Simulation summary

* gaseous Ga(NH3), name: amminegallium: binary-encounter-Bethe (BEB) theory on Hartree-Fock orbitals with an ωB97M-V threshold (remark: not checked against measurements) total electron ionization (EI) cross-section maximum 8.04 Å², electron energy at the peak of the ionisation cross section 53 eV